We ran GGA-PBE on a Si atom occupying an As lattice site (Si_{As}) in orthorhombic ordered InP0.5As0.5 in #21 (biaxially strained by +1% in the (110) plane ({100} in cubic notation), substituted fraction 1/8) and found that its lattice constant a is 5.984 Å, its lattice constant b is 6.137 Å, its lattice constant c is 6.131 Å, its mean distance from the doped site to its 4 nearest neighbours is 2.597 Å and its change in volume per atom is -0.266 %.
We ran revPBE on a (001) slab of tetragonal Zr2AlN3 in #139 (film 6.7 angstroms in thickness) and found that its density of states within about 0.2 eV of the Fermi level is 0.359 states/eV per atom.
We ran GGA-PBEsol on trigonal Pr2O3 in #164 and found that its magnetic moment is 0.80 μB per atom.
We ran GGA-PBE on the (11-20) surface of CoCuSbAs in P3m1 (3.8 Å film) and found that its density of states within about 0.2 eV of the Fermi level is 0.660 states/eV per atom.
When a neutral In vacancy defect (Vac_{In}) in Hf2InC MAX phase (simulation box of 32 atoms) is calculated with r²SCAN, the density of states within about 0.4 eV of the Fermi level is 0.348 states/eV per atom.
When orthorhombic ordered Zr0.5Ti0.5WN in #38 is calculated with r²SCAN, the calculated band gap is 0.00 eV.
We ran GGA-PBEsol on a Ni atom occupying a Cu lattice site (Ni_{Cu}) in hexagonal Zr5CuPb3 in #193 (substituted fraction x = 1/4) (remark: doubtful: it includes the strain energy of another functional's geometry) and found that its substitution energy is -0.27 eV.
When orthorhombic ordered TaAs0.5P0.5 in #38 is calculated with GGA-PBEsol, the mean distance from P to its 6 nearest neighbours is 2.531 Å.
We ran r²SCAN+D3(BJ) on monoclinic Ga2GeSiO7 in #8 and found that its calculated smallest direct gap is 3.649 eV.
We ran GGA-PBEsol on a neutral Cu vacancy defect (Vac_{Cu}) in θ-Al2Cu in #140 (simulation box of 24 atoms) and found that its mean outward shift of the defect site's first shell of neighbours is -0.052 Å and its largest shift of a host atom is 0.080 Å.
When tetragonal Ca4InBi in #99 is calculated with SCAN (remark: doubtful), the density of states within about 0.4 eV of the Fermi level is 0.630 states/eV per atom.
We ran PET-MAD-S 1.6 (machine-learned potential) on orthorhombic Al3GaSb3Bi in #25 and found that its formation energy is -0.18 eV per atom.